Calculated properties

LAK predicts that GeHfO8Si2 [I-4m2, #119] has a computed smallest direct gap of 2.118 eV.